Simulation summary

Zn₂STe [R3m], Se(S) center, 1 of 7 replaced by r2SCAN (remark: doubtful: it includes the strain energy of another functional's geometry) => substitutional energy 0.1 eV
Mo₃ReS₈ [Pmm2], Cl(S) center (site 1 of 4), 1 of 16 replaced by PET-OMAD-S (machine-learned potential) (remark: doubtful: it includes the strain energy of another functional's geometry) => substitutional energy 0.8 eV
PdNi [R-3m], Zn substituting for Ni, 1 in 16 by PBEsol => substitutional energy -1.1 eV
zinc silicon nitride [R3m], B(Si) center, 1 of 7 replaced by LDA (remark: doubtful: it includes the strain energy of another functional's geometry) => substitutional energy 1.2 eV